hybrid DFT (HSE06) predicts that Sr2CuPd3P4 (space group P-4m2) has a density of states within about 0.2 eV of the Fermi level of 0.301 states/eV per atom.